First-principles data

Formula & Case & Functional & Remark & Infrared band strength per cell for out-of-plane polarisation [km/mol] \\
\hline
Si(100)-(2×1) with the dangling bond of each dimer atom saturated by H & band of the bend of CH bonded to two C and Hf (mixed with the rock of CH3 bonded to N; the 2nd highest in wavenumber of 6 such; one mode per cell) at the reacting site after the step Si-H* + HfCp(NMe2)3 → Si-Hf(C5H5)(NMe2)2* + HNMe2, cell area 1.2 nm² & rev-vdW-DF2 & not checked against measurements; the product may have lower forms & 0.1 \\
amorphous SiO₂ with 4.1 OH/nm² & band of the Si-O stretch of O bonded to Hf and Si (the higher in wavenumber of 2 such; one mode per cell) at the reacting site after the step O-H* + O-Hf(NEtMe)3* → (O)2Hf(NEtMe)2* + HNEtMe (earlier: Hf(NEtMe)4 binds at O-H and loses NEtMe as HNEtMe), cell area 1.5 nm² & PBEsol & not checked against measurements; one small patch, and a learned potential made the glass; the product may have lower forms & 150 \\
β-Si3N4(0001) with 6.0 NH2 and 6.0 NH per nm² & band of the symmetric N-C stretch of CH3 bonded to N (mixed with the rock of CH3 bonded to N; one mode per cell) at the reacting site after the step N-H* + SiMe2(NMe2)2 → N-SiMe2(NMe2)* + HNMe2, 1.5 nm² cell & rev-vdW-DF2 & not checked against measurements; the product may have lower forms & 16 \\